Computed values

Na2ScTiSe4 [P2/m]; PBEsol+U+SOC (remark: doubtful: the run may have ended in a false, metastable or unconverged electronic or spin state); theoretical band gap: 0.00 eV
Cd3PtAu2 [P4/mmm]; OFR2; theoretical band gap: 0.00 eV
FeNi2Ga [P4/mmm], P = 5 GPa; HSE06; theoretical band gap: 0.00 eV
Hf5Sb [Cmmm], P = 0.5 GPa; PBEsol; theoretical band gap: 0.00 eV
Ni3Pd2Cu [P-3m1], P = 3 GPa; r2SCAN; theoretical band gap: 0.00 eV
γ-TiAl [P4/mmm], +0.5% uniaxial strain along [001]; PBEsol; theoretical band gap: 0.00 eV [measured: unstrained TiAl (phase not stated): band gap = 0 eV (metallic, no gap)]
BaPdO3 [P63/mmc]; HSE06; theoretical band gap: 3.27 eV
K3Li2Nb5O15 [P4/mbm], +1.5% biaxial strain in the (110) plane; HISS; theoretical band gap: 3.69 eV [measured: unstrained K3Li2Nb5O15 (P4bm): band gap = 3.2 eV (298 K)]
Cs6GaBAs4 [C2]; M08-SO; theoretical band gap: 2.81 eV
TiBr2Cl [Amm2], biaxially strained by +0.5% in the (100) plane; LDA; theoretical band gap: 0.20 eV
PdNb2S6 [C2/m]; r2SCAN+D3(BJ); theoretical band gap: 0.00 eV
Co2Ni2Cu3 [Imm2]; optB88-vdW; theoretical band gap: 0.00 eV
In5Ga3Te8 [P3m1]; rSCAN; theoretical band gap: 0.59 eV
LaFe2Ga [P63/mmc]; HSE06; theoretical band gap: 0.00 eV
TiNb2TaC4 [P2/m]; rSCAN; theoretical band gap: 0.00 eV
Al5GaAs5Se [P1]; r2SCAN; theoretical band gap: 0.00 eV
NbSe [P-6m2]; PBEsol; theoretical band gap: 0.00 eV
C7H6ClN3O4S2 [P1]; HSE06+D3; theoretical band gap: 4.57 eV
Rh5TlAl4 [P4/mmm], [100]–[001] shear strain: +1.2%; HSE03; theoretical band gap: 0.00 eV
VTaNbN3 [P3m1]; LDA; theoretical band gap: 0.00 eV
Sr4GeTeSe4 [I4/m], on the lattice of Ca4GeTeSe4; HSE06; theoretical band gap: 1.89 eV
InAlPSb [P-4m2]; HSE06; theoretical band gap: 0.81 eV
Mo2Co5NiAl4 [I4/mmm]; OFR2; theoretical band gap: 0.00 eV
CeCuHf2N4 [Cmcm]; HSE06; theoretical band gap: 0.00 eV
cubic K3AlF6, biaxially strained by -2% in the (001) plane; LDA; theoretical band gap: 6.23 eV
Ga3AlN3P [R3m], ordered Cm structure with 50% unlike-atom pairs; HSE06; theoretical band gap: 0.94 eV
Zr2Si [P63/mmc]; WC; theoretical band gap: 0.00 eV [measured: Zr2Si (tetragonal, I4/mcm): band gap = 0 eV (metallic, no gap)]
InGa3PSb3 [Amm2]; vdW-DF-cx; theoretical band gap: 0.00 eV
CsRbPdSe2 [C2/m], C2/m order with 43% unlike pairs; HSE06; theoretical band gap: 1.87 eV
As2SO2 [P1]; DD-RSH-CAM; theoretical band gap: 4.28 eV
AgC4N3 [Ima2], (010) biaxial strain, ε∥ = +1.6%, ε⊥ = 0; HSE06+D3(BJ); theoretical band gap: 4.78 eV
AlO [P41212], lattice parameters set to GaO values; PBEsol; theoretical band gap: 3.09 eV